{"formula": "germanium-arsenic-selenium-sulfur glass (22 at.% Ge, 19 at.% As, 29.5 at.% Se and 29.5 at.% S)", "xc": "a learned potential", "density [g/cc]": 3.512, "number density [atoms/nm³]": 33.58, "mean coordination number (MCN)": 2.641}
{"formula": "germanium-arsenic-sulfur glass (25 at.% Ge, 24 at.% As and 51 at.% S)", "xc": "hybrid DFT (HSE06)", "remark": "a learned potential made the glass", "computed electronic gap not counting tail states [eV]": 2.41}
{"formula": "Si-B-Ti-O glass (cation ratio Si:B:Ti = 50:45:5)", "xc": "DFT (r2SCAN)", "remark": "a learned potential made the glass", "static relative permittivity": 3.87}
{"formula": "germanium-tellurium-sulfur glass (18 at.% Ge, 45.9 at.% Te and 36.1 at.% S)", "xc": "r2SCAN+D3", "remark": "a learned potential made the glass", "computed electronic gap not counting tail states [eV]": 1.29}
{"formula": "germanium-tellurium-selenium-sulfur glass (17 at.% Ge, 23 at.% Te, 40 at.% Se and 20 at.% S)", "xc": "r2SCAN with HSE06's shift", "remark": "a learned potential made the glass; this method failed a lab check: Tauc gap, between like materials", "computed Tauc bandgap Eg [eV]": 1.35}
{"formula": "non-crystalline iron-cobalt-zirconium-boron (45 at.% Fe, 30 at.% Co, 15 at.% Zr and 10 at.% B)", "xc": "DFT (r2SCAN)", "remark": "a learned potential made the glass", "density [g/cc]": 7.605, "average CN": 12.2, "mean nearest-neighbour bond distance [angstrom]": 2.615, "per-atom formation energy [eV per atom]": -0.0203}
{"formula": "B-Si-Ge-O glass (cation ratio B:Si:Ge = 44:39:17)", "xc": "r2SCAN with HSE06's shift", "remark": "a learned potential made the glass", "computed Tauc bandgap Eg [eV]": 6.90, "index of refraction (n) for 633 nm light": 1.479}
{"formula": "Si2Te5S3 glass", "xc": "r2SCAN with HSE06's shift", "remark": "a learned potential made the glass; this method failed a lab check: Tauc gap, between like materials", "computed Tauc bandgap Eg [eV]": 0.811}
{"formula": "Hf-doped In2O3 glass (24 cation % Hf)", "xc": "r2SCAN with HSE06's shift", "remark": "a learned potential made the glass", "index of refraction (n) for 633 nm light": 2.087}
{"formula": "arsenic-antimony-sulfur glass (27 at.% As, 18 at.% Sb and 55 at.% S)", "xc": "r2SCAN+D3", "remark": "a learned potential made the glass", "ΔE_form [eV per atom]": -0.117}
{"formula": "amorphous Hf78La12Ti10 oxide", "xc": "r2SCAN+rVV10", "remark": "a learned potential made the glass", "density [g/cc]": 8.589, "Young's modulus (Y) [GPa]": 142, "average cation coordination": 6.52, "mean nearest-neighbour bond distance [angstrom]": 2.155, "per-atom formation energy [eV per atom]": -3.70}
{"formula": "germanium-silicon-arsenic-selenium glass (11.5 at.% Ge, 20 at.% Si, 24 at.% As and 44.5 at.% Se)", "xc": "a learned potential", "density [g/cc]": 3.777, "number density [atoms/nm³]": 33.90, "mean coordination number (MCN)": 2.862}
{"formula": "amorphous H50C40O5Si5 at 1.916 g/cm³", "xc": "r2SCAN+rVV10", "remark": "a learned potential made the glass", "Young's modulus (Y) [GPa]": 90.4, "mean nearest-neighbour bond distance [angstrom]": 1.588, "per-atom formation energy [eV per atom]": -0.182, "pressure [GPa]": 8.2}
{"formula": "La-doped HfO2 glass (11 cation % La)", "xc": "r2SCAN+rVV10", "remark": "a learned potential made the glass", "density [g/cc]": 9.103, "Young's modulus (Y) [GPa]": 145, "average cation coordination": 6.57, "mean nearest-neighbour bond distance [angstrom]": 2.158, "per-atom formation energy [eV per atom]": -3.74}
{"formula": "amorphous H50C33Si11O6 at 2.115 g/cm³", "xc": "r2SCAN+rVV10", "remark": "a learned potential made the glass", "Young's modulus (Y) [GPa]": 115, "mean nearest-neighbour bond distance [angstrom]": 1.698, "per-atom formation energy [eV per atom]": -0.211, "pressure [GPa]": 13}
{"formula": "phosphorus-selenium-sulfur glass (15 at.% P, 62 at.% Se and 23 at.% S)", "xc": "r2SCAN with HSE06's shift", "remark": "a learned potential made the glass", "index of refraction (n) for 1550 nm light": 2.489}